Calculations on gaseous SnH2(NH3) (name: amminedihydridotin) with ωB97M-V//ωB97X-D3(BJ) yield a Sn 5p contribution to the orbital occupied by the extra electron in the fragmented anion of 99 % and a root-mean-square (RMS) radius of the attached electron's orbital in the fragmented anion of 2.2 angstrom.